Simulation summary

Formula & Space group & Case & Method & Remark & Result \\
\hline
SrPd2AsP3 & Imm2 & -1.6% biaxial strain in the (010) plane & DFT (r2SCAN) & - & unit-cell parameter a 5.595 Å; unit-cell edge length b 7.081 Å; c 7.008 Å; ρ_calc 5.601 g/cm³; average nearest-neighbour interatomic distance 2.386 Å; min. As–1NN distance 2.279 Å \\
IrBa2O4 & No. 139 & - & hybrid DFT (HSE06) & - & near-Fermi-level density of states (DOS, window half-width ≈ 0.2 eV) 0.395 states/eV per atom \\
PtGe3Ni2Si3 & No. 38 & - & DFT-PBEsol & - & mean atomic volume 15 Å³/atom \\
H3PS4 & Cm & - & HSE06+D3 & - & mean atomic volume 21 Å³/atom \\
Zn5PbS4Se2 & No. 156 & - & DFT (r2SCAN) & - & formation energy from the elements -0.8 eV/atom \\
In4ZnP4Se & No. 160 & - & r²SCAN50 & doubtful: the k-mesh, or the interpolation on it, may be too coarse & calculated band gap 3.6 eV \\
Pd5Mn & No. 38 & +1.5% [100] uniaxial strain & DFT-PBEsol & doubtful: the result may have an error that comes from the set-up or the analysis & largest local magnetic moment (spin contribution) 3.920 μB \\
ZrHfBa2F12 & No. 21 & +1.5% biaxial (100) strain at constant perpendicular cell length & hybrid DFT (HSE06) & - & calculated minimum direct band gap 8.751 eV; ⟨σ_∥⟩ (tension positive) 2.708 GPa \\
scandium dioxide & No. 12 & - & SevenNet-l3i5+D3(BJ) (machine-learned potential) & - & mean atomic volume 11 Å³/atom \\
AgNbSi2 & No. 129 & - & DFT-PBEsol & - & elastic constant C33 239.8 GPa; elastic constant C44 84.46 GPa; ν (Hill average) 0.275; polycrystalline longitudinal sound velocity 6.293 km/s; transverse sound velocity v_t of the polycrystalline aggregate 3.506 km/s; Debye temperature derived from elastic moduli 468.6 K \\
C7H5Br2NO2 & No. 2 & -1% [001] uniaxial strain & optB88-vdW & - & orientationally averaged effective hole mass (harmonic average) 2.928 m0 \\
KCuH3 & P63/mmc & - & PET-OMat-S (machine-learned potential) & - & isotropic shear modulus μ (Hill approximation) 17.17 GPa; Hill Young's modulus E_H 43.09 GPa; elastic constant C11 45.82 GPa; elastic constant C12 16.04 GPa; elastic constant C13 3.72 GPa; elastic constant C33 148.2 GPa \\
antifluorite dimagnesium carbide & - & - & hybrid DFT (HSE06) & - & electron effective mass 0.26 m0 \\
Al6Rh2IrCo2Ru & No. 25 & Pmm2 ordering, 17% unlike pairs & hybrid DFT (HSE06) & - & magnetic moment 0.1 μB per atom \\
Rb4HfSe4 & I-42m & - & DFT (r2SCAN) & - & calculated minimum direct band gap 2.699 eV \\
VSe & P63/mmc & - & LDA+SOC & not the ground state & near-Fermi-level density of states (DOS, window half-width ≈ 0.2 eV) 1.239 states/eV per atom; largest local magnetic moment (spin contribution) 2.064 μB; maximum magnitude of the site-projected orbital moment 0.043 μB \\